Simulation summary

Task: estimate the RPBE//r2SCAN+rVV10 result for the etch step (*Si)3Si• + CF4(g) → (*Si)3SiF + CF3(g) (the dangling bond taking F from CF4) on Si(111), with one H on each top Si atom (1.15 nm² cell) (remark: not checked against measurements).
Answer: adsorption energy before reaction (negative if bound) 0.08 eV, reaction energy (from the separated reactants to the separated products) -0.30 eV, reaction energy (from the separated reactants to the adsorbed products, before desorption) -0.18 eV and desorption energy of the gaseous product -0.12 eV

Task: estimate the ωB97M-V//r2SCAN+rVV10 with a CCSD(T) cluster correction result for the etch step F2(g) → 2 F (near the surface, with no covalent bond to it), with none of the surface's bonds parted, where F isn't free, but shares its unpaired electron with O, 2.0 Å away (the first reaction of F2 near the Si-O back bond of (*O)SiF3; once the site has reacted with 2 HF) on α-cristobalite SiO2(101) with 4.9 F atoms per nm² (1.63 nm² cell) (remark: not checked against measurements).
Answer: adsorption energy before reaction (negative if bound) -0.10 eV